rutile TiO2 with 1 Zn for Ti and 1 interstitial Zn in 8 formula units, lowest arrangement found, stress-free, space group P1
functional: r²SCAN+rVV10
remark: not checked against measurements; functionals give different forms of the rutile cell
effective coordination number of Zn: 4.6
largest displacement of O from its ideal site: 0.22 Å

Na/In co-substituted wurtzite ZnO with cation-site fractions of 16.7% Na and 16.7% In, stress-free, one quasi-random Zn32Na8In8O48 cell
functional: r²SCAN+rVV10
effective coordination number of Zn: 3.9
mean bond length of Zn: 1.969 Å
effective coordination number of Na: 4.0
mean bond length of Na: 2.213 Å
effective coordination number of In: 4.0
mean bond length of In: 2.070 Å

layered hexagonal (held flat) ZnO with Ca on 8.33% of the cation sites, clamped to the wurtzite phase's (0001) plane at -2% biaxial strain, one quasi-random Zn44Ca4O48 cell
functional: r²SCAN+rVV10
effective coordination number of Zn: 3.4
mean bond length of Zn: 1.890 Å
effective coordination number of Ca: 4.7
mean bond length of Ca: 2.221 Å
effective coordination number of O: 3.2
mean bond length of O: 1.893 Å

(Na, Ga)-codoped ZnO in the rocksalt structure (4.17% and 4.17% of cation sites, respectively), stress-free, one quasi-random Zn44Na2Ga2O48 cell
functional: r²SCAN+rVV10
effective coordination number of Zn: 5.9
mean bond length of Zn: 2.125 Å
effective coordination number of Ga: 6.0
mean bond length of Ga: 2.015 Å
effective coordination number of Na: 6.0
mean bond length of Na: 2.254 Å